Q: What does PBE give for HfZrTiSiO$_{8}$ (space group I$\bar{4}$m2)?
A: The electron effective mass is 1.73 m_e.

Task: estimate the revPBE result for ordered Sn$_{0.5}$Ge$_{0.5}$O$_{2}$ (space group I4$_{1}$/a).
Answer: electron effective mass 0.11 m_e

Task: estimate the GLLB-SC result for ordered AlP$_{0.75}$As$_{0.25}$ (space group Cm) (-3.6% uniaxial strain along [010], other dimensions held) (remark: doubtful).
Answer: electron effective mass 0.33 m_e

Q: What does PBEsol give for ordered Hf$_{0.5}$Ti$_{0.5}$O$_{2}$ (space group R$\bar{3}$m)?
A: The electron effective mass is 0.95 m_e.

Q: What does SCAN give for delafossite CuInO$_{2}$?
A: The electron effective mass is 0.50 m_e.

Q: What does PBE give for clinopyroxene MgGeO3 (space group C2/c) (at 4.5 GPa)?
A: The electron effective mass is 0.36 m_e.

Task: estimate the GLLB-SC result for Be$_{2}$YN$_{2}$Cl (space group P$\bar{6}$m2) (+1.6% biaxial strain in the (0001) plane, other dimensions held).
Answer: electron effective mass 1.20 m_e

Task: estimate the optB88-vdW result for ordered CdS$_{0.5}$Se$_{0.5}$ (space group P3m1) (-1% biaxial strain in the (0001) plane) (remark: doubtful: the differences between the cells may be largely numerical noise or rounding).
Answer: electron effective mass 0.07 m_e

Q: What does PBEsol give for CaMgGe (space group F$\bar{4}$3m)?
A: The electron effective mass is 0.33 m_e.

Q: What does RPBE give for ordered Ba$_{0.5}$Sr$_{0.5}$HfO$_{3}$ (space group P4/mmm) (+0.8% biaxial strain in the (110) plane)?
A: The electron effective mass is 0.50 m_e.

Q: What does PBE give for ordered Zr$_{0.5}$Ti$_{0.5}$O$_{2}$ (space group Cmmm) (+1% biaxial strain in the (001) plane) (remark: doubtful)?
A: The electron effective mass is 0.94 m_e.

Q: What does PBE+U give for HfSiN$_{2}$O (space group P2$_{1}$) (remark: doubtful)?
A: The electron effective mass is 2.89 m_e.

Q: What does PBEsol give for Ta$_{2}$O$_{5}$ (space group Pmmn) (+1.5% uniaxial strain along [001])?
A: The electron effective mass is 0.47 m_e.

Q: What does PBEsol give for ordered In$_{0.4}$Ga$_{0.2}$Al$_{0.4}$Sb (space group Imm2)?
A: The electron effective mass is 0.03 m_e.

Task: estimate the AM05 result for CsSrI3 (space group Pm-3m).
Answer: electron effective mass 0.30 m_e

Task: estimate the mBJ result for Ga$_{3}$Al$_{3}$As$_{5}$Sb (space group Cm) (+2% biaxial strain in the (001) plane).
Answer: electron effective mass 0.16 m_e

Q: What does PBE give for KAgTe (space group P4/nmm)?
A: The electron effective mass is 0.14 m_e.

Q: What does GLLB-SC give for a sheet of InAl2GaSe6 (+3.6% biaxial strain in its plane)?
A: The electron effective mass is 0.20 m_e.

Task: estimate the PBE+D3(BJ) result for ordered WS$_{0.5}$Se$_{1.5}$ (space group Pmn2$_{1}$) (-2.25% biaxial strain in the (001) plane, other dimensions held) (remark: doubtful).
Answer: electron effective mass 0.39 m_e

Task: estimate the PBE result for Ga$_{3}$PAs$_{2}$ (space group P3m1) (at 2 GPa).
Answer: electron effective mass 0.17 m_e

Q: What does r2SCAN+D3(BJ)-ATM give for K5CuSb2 (space group R-3m) (+2.4% biaxial strain in the (0001) plane)?
A: The electron effective mass is 0.22 m_e.

Task: estimate the PBE result for PbCdTe$_{2}$ (space group P3m1).
Answer: electron effective mass 0.33 m_e

Task: estimate the mBJ result for ordered AgMg$_{0.5}$Hg$_{0.5}$AsS$_{3}$ (space group P1) (-0.75% uniaxial strain along [100]).
Answer: electron effective mass 0.67 m_e

Task: estimate the LDA result for alpha-Sr3P2O8 (space group R-3m).
Answer: electron effective mass 0.45 m_e

Q: What does PBEsol give for Sr$_{2}$TiSnO$_{6}$ (space group I4/m) (+1.5% uniaxial strain along [001], other dimensions held)?
A: The electron effective mass is 0.59 m_e.

Task: estimate the r2SCAN+D3(BJ) result for AuP$_{2}$SbSe$_{6}$ (space group C2).
Answer: electron effective mass 0.72 m_e

Task: estimate the r2SCAN result for WN2 (space group Fd-3m) (+4.5% uniaxial strain along [001]) (remark: doubtful: the result may have an error that comes from the set-up or the analysis).
Answer: electron effective mass 0.17 m_e

Q: What does PBE give for ordered Ge$_{0.5}$Si$_{0.5}$O$_{2}$ (space group P2/c) (+2% biaxial strain in the (001) plane)?
A: The electron effective mass is 0.29 m_e.

Q: What does PBE+D3(BJ) give for WMoO4 (space group P-6m2)?
A: The electron effective mass is 0.65 m_e.

Q: What does PBEsol give for ScInAlN3 (space group P3m1) (+1.5% uniaxial strain along [11-20]) (remark: doubtful: the result may have an error that comes from the set-up or the analysis)?
A: The electron effective mass is 0.58 m_e.

Q: What does LDA give for cubic perovskite PbSnO3 (space group Pm-3m)?
A: The electron effective mass is 0.26 m_e.

Task: estimate the r2SCAN result for a two-dimensional (2D) nanosheet of ordered In$_{0.5}$Ga$_{0.5}$Se (-0.75% biaxial strain in its plane).
Answer: electron effective mass 0.17 m_e